Ir7Sc4Ge6 [Im-3m, cubic], structure optimized with r2SCAN
functional: r2SCAN meta-GGA
average Fermi velocity: 3.45 ×10⁵ m/s

PtLi2Sb [F-43m, cubic], structure optimized with r2SCAN
functional: GGA-PBEsol
average Fermi velocity: 8.66 ×10⁵ m/s

Rh5Si3 [Pbam, orthorhombic], structure optimized with r2SCAN, axes chosen so that b > a > c
functional: HSE06 hybrid DFT
average Fermi velocity: 3.81 ×10⁵ m/s

Mo2As3 [C2/m, monoclinic], relaxed using the r2SCAN functional, b the shortest axis and a the longest
functional: r2SCAN meta-GGA
average Fermi velocity: 3.12 ×10⁵ m/s